First-principles data

Br1 Tl1 (space group Cmcm, No. 63), negative charge carriers (e⁻) by r²SCAN + SOC => thermoelectric power at 600 K and a carrier density of 1e+18 cm⁻³ -543 μV/K, thermoelectric power at 600 K and a carrier density of 1e+19 cm⁻³ -347 μV/K, thermoelectric power at 600 K and a carrier density of 1e+20 cm⁻³ -171 μV/K, thermoelectric power at 600 K and a carrier density of 1e+21 cm⁻³ -53 μV/K
F6 K1 Rb2 Rh1 (space group Fm-3m, No. 225), negative charge carriers (e⁻) by HSE06 + SOC => thermoelectric power at 300 K and a carrier density of 1e+18 cm⁻³ -721 μV/K, thermoelectric power at 300 K and a carrier density of 1e+19 cm⁻³ -523 μV/K, thermoelectric power at 300 K and a carrier density of 1e+20 cm⁻³ -326 μV/K, thermoelectric power at 300 K and a carrier density of 1e+21 cm⁻³ -136 μV/K